First-principles data

## TlAsH4 (C2)
DFT-PBEsol results
atomic volume: 15 Å^3/atom

## orthorhombic TaNiGe (Imm2)
DFT-PBEsol results
average DOS within approximately ±0.2 eV of the Fermi level: 0.441 states/eV per atom
relative energy vs. the Pnma polymorph: 59.79 meV per atom

## orthorhombic ordered Mg<sub>0.2</sub>Hg<sub>0.4</sub>Zn<sub>0.4</sub>Te (Imm2)
DFT-PBEsol results
calculated smallest direct gap: 0.333 eV

## tetragonal PtCu<sub>3</sub>Al<sub>4</sub> (P4/mmm)
DFT-PBEsol results
calculated E<sub>g</sub>: 0.0 eV